DFT results

InGaZnO4 (amorphous, quench rate = 3 K/ps), Ga atom (bonded to 4 O; 3.03 Å from the defect) (the lower in coupling of 2 such) at an O vacancy (charge +2; the missing O was bonded to 1 In, 1 Ga and 1 Zn; nearest metals Zn at 2.3 Å, Zn at 2.8 Å, Ga at 3.0 Å, Ga at 3.0 Å and In at 3.2 Å) by DFT (r2SCAN) (remark: such values missed their lab check; a learned potential made the glass) → C_Q (e²qQ/h) of ⁷¹Ga 11.0 MHz, EFG asymmetry parameter η 0.71